transition-state theory on r2SCAN+rVV10 gives the reaction C2H7ClNSi* + H* → C2H8ClNSi at a full inhibitor layer of dichlorodimethylsilane (bound by SiMe2Cl2 + H* → SiC2H6Cl* + HCl; 2.6 per nm²) on amorphous Si3N4, surface groups: 4.3 NH2/nm² + 4.3 NH/nm² (slab cell with a surface area of 1.16 nm²) (remark: this method missed its lab check on layers' densities and losses; its edge-sharing tetrahedra may be unusually reactive; one patch of a glass that a learned potential made; the products lie above the transition state; the slab has a lower form) an Arrhenius activation energy for the forward reaction (250 °C) of 2.30 eV, a log10 of the forward-reaction A-factor (in 1/s) at 250 °C of 13.1 and a decadic logarithm of the rate constant for the forward step in s⁻¹ at 250 °C of -9.1. transition-state theory on ωB97M-V//r2SCAN+rVV10 predicts that the reaction C3H9OSi* + H* → C3H10OSi at a full inhibitor layer of (diethylamino)trimethylsilane (bound by SiMe3(NEt2) + H* → SiC3H9* + C4H11N; 2.5 per nm²) on a-HfO2 slab with 6.7 surface OH per nm² (slab cell with a surface area of 1.19 nm²) (remark: r2SCAN+rVV10 missed its lab check on layers' densities and losses; one patch of a glass that a learned potential made) has an Arrhenius activation energy for the forward reaction (250 °C) of 1.22 eV, a decadic logarithm of the rate constant for the forward step in s⁻¹ at 250 °C of 1.9, a log10 kr (reverse reaction, kr in s⁻¹) at 250 °C of 11.3, an activation energy from the local Arrhenius slope for gaseous product desorption at 250 °C of 0.85 eV and a log10(k_des/s⁻¹) of the gaseous product at 250 °C of 9.8. transition-state theory on HSE06-D3(BJ)//r2SCAN+rVV10 gives the reaction C4H11O3Si* + H* → Si(nBu)(OH)3 at a full inhibitor layer of butyltrihydroxysilane (bound by Si(nBu)(OH)3 + OH* → SiC4H11O3* + H2O; 3.6 per nm²) on amorphous Al2O3 with 7.2 OH per nm² (1.11 nm² cell) (remark: r2SCAN+rVV10 missed its lab check on layers' densities and losses; one patch of a glass that a learned potential made; the slab has a lower form; with estimated vibrations) an Arrhenius activation energy for the forward reaction (250 °C) of 0.82 eV, a decadic logarithm of the rate constant for the forward step in s⁻¹ at 250 °C of 5.0, a log10 kr (reverse reaction, kr in s⁻¹) at 250 °C of 11.3, an activation energy from the local Arrhenius slope for gaseous product desorption at 250 °C of 1.97 eV and a log10(k_des/s⁻¹) of the gaseous product at 250 °C of 0.8.